DFT results

1. Ta2WSiC4 (space group P3m1), +1.6% biaxial strain in the (0001) plane: r2SCAN meta-GGA calculated energy gap 0.00 eV